Computed values

We ran r²SCAN on La_i in amorphous GeO<sub>2</sub> (net charge +3, mean of per-cell minimum-energy sites) (remark: this method missed its lab check; a learned potential made the glass) and found that its separation of the lanthanum atom from its closest neighbor is 2.43 angstrom.